Calculated properties

S_i migration in tetragonal tungsten disilicide (WSi2) (I4/mmm) (in the (001) plane, along the fastest axis) was studied in RPBE + harmonic transition-state theory on rescaled r2SCAN geometries and vibrations (remark: not checked against measurements; most of the impurity would be trapped at vacancies, so a measured diffusivity would be lower), where its log₁₀[D(100 °C)/(m² s⁻¹)] equals -21.2, its log₁₀[D(400 °C)/(m² s⁻¹)] equals -14.6, its log₁₀[D(800 °C)/(m² s⁻¹)] equals -11.5, its Arrhenius activation energy Ea of diffusion at 400 °C equals 1.09 eV and its log10 of the diffusion pre-exponential factor D0 (m²/s) at 400 °C equals -6.4.
He_i migration in orthorhombic dinickel silicide (Ni2Si) (Pnma) (slowest direction, parallel to [100]) was studied in PBEsol + harmonic transition-state theory on rescaled r2SCAN geometries and vibrations (remark: not checked against measurements; an unconverged hop may be higher; most of the impurity would be trapped at vacancies, so a measured diffusivity would be lower), where its log₁₀[D(100 °C)/(m² s⁻¹)] equals -13.2, its log₁₀[D(400 °C)/(m² s⁻¹)] equals -10.0, its log₁₀[D(800 °C)/(m² s⁻¹)] equals -8.7, its Arrhenius activation energy Ea of diffusion at 400 °C equals 0.49 eV and its log10 of the diffusion pre-exponential factor D0 (m²/s) at 400 °C equals -6.3.
F migration by the interstitial mechanism in TiC (Fm-3m) (at rest F takes a site of C and pushes that atom out) was studied in RPBE + harmonic transition-state theory on rescaled r2SCAN geometries and vibrations (remark: not checked against measurements; one saddle of the network is mostly a move of host atoms, with an assumed prefactor; a lower path may have been missed; most of the impurity would be trapped at vacancies, so a measured diffusivity would be lower), where its log₁₀[D(100 °C)/(m² s⁻¹)] equals -60.1, its log₁₀[D(400 °C)/(m² s⁻¹)] equals -36.1, its log₁₀[D(800 °C)/(m² s⁻¹)] equals -25.0, its Arrhenius activation energy Ea of diffusion at 400 °C equals 3.99 eV and its log10 of the diffusion pre-exponential factor D0 (m²/s) at 400 °C equals -6.2.
Within r2SCAN+rVV10 + harmonic transition-state theory on rescaled r2SCAN geometries and vibrations, He migration by the interstitial mechanism in ScAl (Pm-3m) (remark: not checked against measurements; most of the impurity would be trapped at vacancies, so a measured diffusivity would be lower) is found to have a log₁₀[D(100 °C)/(m² s⁻¹)] of -11.7, a log₁₀[D(400 °C)/(m² s⁻¹)] of -9.2, a log₁₀[D(800 °C)/(m² s⁻¹)] of -8.1, an Arrhenius activation energy Ea of diffusion at 400 °C of 0.42 eV and a log10 of the diffusion pre-exponential factor D0 (m²/s) at 400 °C of -6.1.
Ar_i migration in trigonal Al3Ni2 (P-3m1) (slowest direction, parallel to [001]) was studied in r2SCAN + harmonic transition-state theory (remark: not checked against measurements; one saddle of the network is mostly a move of host atoms, with an assumed prefactor; most of the impurity would be trapped at vacancies, so a measured diffusivity would be lower; reaching this path from the most stable site may cost more), where its log₁₀[D(100 °C)/(m² s⁻¹)] equals -49.2, its log₁₀[D(400 °C)/(m² s⁻¹)] equals -29.7, its log₁₀[D(800 °C)/(m² s⁻¹)] equals -20.6, its Arrhenius activation energy Ea of diffusion at 400 °C equals 3.24 eV and its log10 of the diffusion pre-exponential factor D0 (m²/s) at 400 °C equals -5.4.
B_i migration in cubic niobium carbide (NbC) (Fm-3m) was studied in r2SCAN + harmonic transition-state theory (remark: not checked against measurements; most of the impurity would be trapped at vacancies, so a measured diffusivity would be lower), where its log₁₀[D(100 °C)/(m² s⁻¹)] equals -23.6, its log₁₀[D(400 °C)/(m² s⁻¹)] equals -16.1, its log₁₀[D(800 °C)/(m² s⁻¹)] equals -12.7, its Arrhenius activation energy Ea of diffusion at 400 °C equals 1.24 eV and its log10 of the diffusion pre-exponential factor D0 (m²/s) at 400 °C equals -6.9.
Cl_i migration in tetragonal Ti2CN (I4_1/amd) (Cl sitting on an C site, C displaced, slowest direction, in-plane (001)) was studied in r2SCAN+rVV10 + harmonic transition-state theory on rescaled r2SCAN geometries and vibrations (remark: not checked against measurements; the lowest interstitial has a host atom off its site, which may take a high barrier to reach; in the undisturbed crystal it would dissolve less, bind to vacancies much more strongly and perhaps move faster; the small cell strains the interstitial, raising its energy; the small cell strains the saddle, raising its energy; a lower path may have been missed; most of the impurity would be trapped at vacancies, so a measured diffusivity would be lower; reaching this path from the most stable site may cost more), where its log₁₀[D(100 °C)/(m² s⁻¹)] equals -65.8, its log₁₀[D(400 °C)/(m² s⁻¹)] equals -39.8, its log₁₀[D(800 °C)/(m² s⁻¹)] equals -27.9, its Arrhenius activation energy Ea of diffusion at 400 °C equals 4.30 eV and its log10 of the diffusion pre-exponential factor D0 (m²/s) at 400 °C equals -7.7.
Within RPBE + harmonic transition-state theory on rescaled r2SCAN geometries and vibrations, Br migration by the interstitial mechanism in HfN (Fm-3m) (at rest Br takes a site of N and pushes that atom out) (remark: not checked against measurements; the small cell strains the interstitial, raising its energy; the small cell strains the saddle, raising its energy; most of the impurity would be trapped at vacancies, so a measured diffusivity would be lower) is found to have a log₁₀[D(100 °C)/(m² s⁻¹)] of -38.8, a log₁₀[D(400 °C)/(m² s⁻¹)] of -24.8, a log₁₀[D(800 °C)/(m² s⁻¹)] of -18.2, an Arrhenius activation energy Ea of diffusion at 400 °C of 2.34 eV and a log10 of the diffusion pre-exponential factor D0 (m²/s) at 400 °C of -7.2.
Br migration by the interstitial mechanism in RhAl (Pm-3m) was studied in RPBE + harmonic transition-state theory on rescaled r2SCAN geometries and vibrations (remark: not checked against measurements; the small cell strains the interstitial, raising its energy; the small cell strains the saddle, raising its energy; most of the impurity would be trapped at vacancies, so a measured diffusivity would be lower), where its log₁₀[D(100 °C)/(m² s⁻¹)] equals -15.6, its log₁₀[D(400 °C)/(m² s⁻¹)] equals -11.9, its log₁₀[D(800 °C)/(m² s⁻¹)] equals -10.1, its Arrhenius activation energy Ea of diffusion at 400 °C equals 0.63 eV and its log10 of the diffusion pre-exponential factor D0 (m²/s) at 400 °C equals -7.2.
Within RPBE + harmonic transition-state theory on rescaled r2SCAN geometries and vibrations, He_i migration in orthorhombic rhodium silicide (RhSi) (Pnma) (He displaces a lattice Si atom and takes its site en route, slowest direction [100]) (remark: not checked against measurements) is found to have a log₁₀[D(100 °C)/(m² s⁻¹)] of -21.2, a log₁₀[D(400 °C)/(m² s⁻¹)] of -14.4, a log₁₀[D(800 °C)/(m² s⁻¹)] of -11.2, an Arrhenius activation energy Ea of diffusion at 400 °C of 1.15 eV and a log10 of the diffusion pre-exponential factor D0 (m²/s) at 400 °C of -5.8.
Within r2SCAN + harmonic transition-state theory, O_i migration in hexagonal Ta5N6 (P6_3/mcm) (in the direction of most rapid transport, [001]) (remark: not checked against measurements; the real crystal is probably full of vacancies, unlike this ideal one; a lower path may have been missed; most of the impurity would be trapped at vacancies, so a measured diffusivity would be lower) is found to have a log₁₀[D(100 °C)/(m² s⁻¹)] of -32.7, a log₁₀[D(400 °C)/(m² s⁻¹)] of -20.8, a log₁₀[D(800 °C)/(m² s⁻¹)] of -15.3, an Arrhenius activation energy Ea of diffusion at 400 °C of 1.98 eV and a log10 of the diffusion pre-exponential factor D0 (m²/s) at 400 °C of -6.0.
Within r2SCAN + harmonic transition-state theory, Ar_i migration in orthorhombic titanium monosilicide (TiSi) (Pnma) (slowest direction, parallel to [001]) (remark: not checked against measurements; the small cell strains the interstitial, raising its energy; the small cell strains the saddle, raising its energy; the barrier for three-dimensional diffusion is at rougher settings; one hop wasn't confirmed by a DFT saddle, so a barrier may be higher; most of the impurity would be trapped at vacancies, so a measured diffusivity would be lower) is found to have a log₁₀[D(100 °C)/(m² s⁻¹)] of -34.5, a log₁₀[D(400 °C)/(m² s⁻¹)] of -22.0, a log₁₀[D(800 °C)/(m² s⁻¹)] of -16.3, an Arrhenius activation energy Ea of diffusion at 400 °C of 2.06 eV and a log10 of the diffusion pre-exponential factor D0 (m²/s) at 400 °C of -6.6.
Within PBEsol + harmonic transition-state theory on rescaled r2SCAN geometries and vibrations, B_i migration in hexagonal zirconium (Zr) (P6_3/mmc) (in the (001) plane, along the fastest axis) (remark: the same calculation in r2SCAN missed its lab check on diffusivities) is found to have a log₁₀[D(100 °C)/(m² s⁻¹)] of -22.4, a log₁₀[D(400 °C)/(m² s⁻¹)] of -14.9, a log₁₀[D(800 °C)/(m² s⁻¹)] of -11.4, an Arrhenius activation energy Ea of diffusion at 400 °C of 1.24 eV and a log10 of the diffusion pre-exponential factor D0 (m²/s) at 400 °C of -5.6.
Within RPBE + harmonic transition-state theory on rescaled r2SCAN geometries and vibrations, B_i migration in cubic cobalt disilicide (CoSi2) (Fm-3m) (in its equilibrium configuration B kicks out a host Co atom and occupies its site) (remark: not checked against measurements; the lowest interstitial has a host atom off its site, which may take a high barrier to reach; in the undisturbed crystal it would dissolve less, bind to vacancies much more strongly and perhaps move faster; reaching this path from the most stable site may cost more) is found to have a log₁₀[D(100 °C)/(m² s⁻¹)] of -34.2, a log₁₀[D(400 °C)/(m² s⁻¹)] of -21.8, a log₁₀[D(800 °C)/(m² s⁻¹)] of -16.0, an Arrhenius activation energy Ea of diffusion at 400 °C of 2.07 eV and a log10 of the diffusion pre-exponential factor D0 (m²/s) at 400 °C of -6.3.
one fluorine atom introduced into the amorphous W4N structure (ensemble average over cells, tunneling effects ignored) was studied in RPBE + harmonic transition-state theory on rescaled r2SCAN geometries and vibrations (remark: not checked against measurements; a most stable site has a host atom moved to another place, and a lower one may have been missed; an unconverged hop may be higher; the glass itself settled at a site, which makes this unsure; a cell of the glass isn't fully settled; the settled glass's own saddles weren't calculated, which makes the barrier unsure; for H in metallic glasses such barriers are mostly above the measured ones; a learned potential made the glass; may be off by several orders of magnitude), where its diffusion coefficient at 25 °C as log₁₀(D/(m²/s)) equals -46.4, its diffusion coefficient at 100 °C as log₁₀(D/(m²/s)) equals -38.4 and its diffusion coefficient at 400 °C as log₁₀(D/(m²/s)) equals -24.2.
B_i migration in hexagonal pentatitanium trisilicide (Ti5Si3) (P6_3/mcm) (along the slowest direction, in the (001) plane) was studied in PBEsol + harmonic transition-state theory on rescaled r2SCAN geometries and vibrations (remark: not checked against measurements), where its log₁₀[D(100 °C)/(m² s⁻¹)] equals -49.3, its log₁₀[D(400 °C)/(m² s⁻¹)] equals -29.4, its log₁₀[D(800 °C)/(m² s⁻¹)] equals -20.3, its Arrhenius activation energy Ea of diffusion at 400 °C equals 3.29 eV and its log10 of the diffusion pre-exponential factor D0 (m²/s) at 400 °C equals -4.8.
Within r2SCAN+rVV10 + harmonic transition-state theory on rescaled r2SCAN geometries and vibrations, Br_i migration in tetragonal dititanium nitride (Ti2N) (P4_2/mnm) (in the direction of most rapid transport, [001]) (remark: not checked against measurements; the small cell strains the saddle, raising its energy; one saddle of the network is mostly a move of host atoms, with an assumed prefactor; rough, as the barrier is comparable to kT) is found to have a log₁₀[D(100 °C)/(m² s⁻¹)] of -8.3, a log₁₀[D(400 °C)/(m² s⁻¹)] of -7.9, a log₁₀[D(800 °C)/(m² s⁻¹)] of -7.7, an Arrhenius activation energy Ea of diffusion at 400 °C of 0.06 eV and a log10 of the diffusion pre-exponential factor D0 (m²/s) at 400 °C of -7.5.
He migration by the interstitial mechanism in IrSi (Pnma) (on the way He takes a site of Si and pushes that atom out, in the fastest direction, along [010]) was studied in RPBE + harmonic transition-state theory on rescaled r2SCAN geometries and vibrations (remark: not checked against measurements; the barrier within one plane is at rougher settings; one hop wasn't confirmed by a DFT saddle, so a barrier may be higher; most of the impurity would be trapped at vacancies, so a measured diffusivity would be lower), where its log₁₀[D(100 °C)/(m² s⁻¹)] equals -18.1, its log₁₀[D(400 °C)/(m² s⁻¹)] equals -12.6, its log₁₀[D(800 °C)/(m² s⁻¹)] equals -10.1, its Arrhenius activation energy Ea of diffusion at 400 °C equals 0.91 eV and its log10 of the diffusion pre-exponential factor D0 (m²/s) at 400 °C equals -5.8.
B_i migration in orthorhombic molybdenum mononitride (MoN) (Pnma) (B on the N site with that atom kicked out in the ground state, along the fastest diffusion direction, [001]) was studied in PBEsol + harmonic transition-state theory on rescaled r2SCAN geometries and vibrations (remark: not checked against measurements; most of the impurity would be trapped at vacancies, so a measured diffusivity would be lower), where its log₁₀[D(100 °C)/(m² s⁻¹)] equals -25.0, its log₁₀[D(400 °C)/(m² s⁻¹)] equals -16.5, its log₁₀[D(800 °C)/(m² s⁻¹)] equals -12.7, its Arrhenius activation energy Ea of diffusion at 400 °C equals 1.39 eV and its log10 of the diffusion pre-exponential factor D0 (m²/s) at 400 °C equals -6.1.
Within RPBE + harmonic transition-state theory on rescaled r2SCAN geometries and vibrations, one bromine atom introduced into the amorphous Ta2N structure (ensemble average over cells, tunneling effects ignored) (remark: not checked against measurements; a cell of the glass isn't fully settled; the settled glass's own saddles weren't calculated, which makes the barrier unsure; a most stable site has a host atom moved to another place, and a lower one may have been missed; mostly host atoms move at a saddle, so the prefactor is poor; an unconverged hop may be higher; a site's energy may be too low, if the glass itself settled; for H in metallic glasses such barriers are mostly above the measured ones; a learned potential made the glass; may be off by several orders of magnitude) is found to have a diffusion coefficient at 25 °C as log₁₀(D/(m²/s)) of -73.1, a diffusion coefficient at 100 °C as log₁₀(D/(m²/s)) of -59.9 and a diffusion coefficient at 400 °C as log₁₀(D/(m²/s)) of -36.3.
one helium atom introduced into the amorphous W2N structure (ensemble average over cells, tunneling effects ignored) was studied in r2SCAN + harmonic transition-state theory (remark: not checked against measurements; leaves out a cell with no converged saddle; for H in metallic glasses such barriers are mostly above the measured ones; a learned potential made the glass; may be off by several orders of magnitude), where its diffusion coefficient at 25 °C as log₁₀(D/(m²/s)) equals -60.5, its diffusion coefficient at 100 °C as log₁₀(D/(m²/s)) equals -49.7 and its diffusion coefficient at 400 °C as log₁₀(D/(m²/s)) equals -30.5.